crystal  symmetry  functional  energy of mixing from GeO2 and SiO2 in the P3121 structure [meV/atom]
monoclinic GeO6Si2  #5  MACE-MPA-0 (machine-learned potential)  8.072